Cs3Rb3Cl3IBr2 in Cmm2 was studied in HSE06+D4 (remark: doubtful: it includes the strain energy of another functional's geometry), where its enthalpy of mixing ΔH_mix from the P4mm end members CsRbClBr and CsRbClI equals 4.384 meV/atom.